Simulation summary

GGA-PBEsol run on VMn2Tl in Fm-3m, #225 (remark: doubtful) finished: calculated density = 10.24 g/cm³, average nearest-neighbour interatomic distance = 2.680 Å, lattice constant a = 6.188 Å, mean bond length between the Tl site and its 8 nearest neighbours = 2.680 Å
GFN1-xTB (tight binding) run on Nb2SSe3 in P3m1 finished: mean atomic volume = 17.2 Å³ per atom